Calculated properties

At the HSE06@PBE level, monoclinic B4N3P(010) (Cm) (5.5 Å thick layer) (remark: doubtful: the cells may differ in a second way, such as a distortion that only some of them made, so their differences needn't come from the stated change) shows an electron affinity (EA) of 2.49 eV.
At the DFT-LDA level, a (110) surface slab of cadmium monoxide (≈14-Å-thick layer) shows an E_vac − E_VBM of 6.06 eV.
According to MACE-MPA-0+D3(BJ) (machine-learned potential), cubic In3GaSb4 (P-43m) has a polycrystalline longitudinal elastic wave velocity vl of 3.578 km s⁻¹, a vt (polycrystal) of 1.824 km s⁻¹ and a Debye temperature derived from elastic moduli of 189.4 K.
According to PBE+D3(BJ), As_S (next to 3 Nb) in trigonal NbWS2Se2 (P3m1) (1 out of 8) has a cell parameter a of 3.285 Å, a unit cell dimension c of 12.37 Å, a mean distance between the dopant and its 3 nearest neighbours of 2.575 Å and a relative variation of the volume per atom of 0.317 %.
According to GGA-PBE, V_Hg^{0} in tetragonal Li2HgI4 (P-42m) (cell size N_atoms = 28) has a mean outward NN displacement Δr around the defect of -0.485 Å and a largest displacement of a host atom of 0.770 Å.
At the GGA-PBEsol level, monoclinic Li3AlGa2O6(100) (C2/m) (4.2 Å thick layer) shows an average nearest-neighbor distance ⟨dNN⟩ of 1.898 Å, an extent of the slab's atomic coordinates along the surface normal of 2.907 Å and a shortest interatomic distance d_min of 1.805 Å.
At the optB86b-vdW level, orthorhombic Nb2CN(100) (Imm2) (9.0 Å thick layer) shows an E_vac − EF of 4.19 eV.
According to GGA-PBEsol, hcp aluminium(10-10) (P6_3/mmc) (12.3 Å thick layer) has an electronic density of states near the Fermi level (within about 0.2 eV) of 0.432 states/eV per atom.
At the GGA-PBE level, 3C-aluminium nitride shows a conduction-band effective mass of 0.37 m0.
According to optB86b-vdW, monoclinic TiZr2SnS8 (C2/m) has a mean atomic volume of 22.3 Å^3/atom.
At the PET-OMAD-S (machine-learned potential) level, V_Se^{0} (site 4 of 4) in trigonal W3MoSe4Te4 (P3m1) (supercell size: 36 atoms, reference: pure elements) (remark: doubtful: it includes the strain energy of another functional's geometry) shows a defect formation energy of 3.55 eV.
According to HSE06@PBE, a 2D slab of trigonal InGaSeTe (P3m1) (1L nanosheet) has a computed energy band gap of 2.37 eV.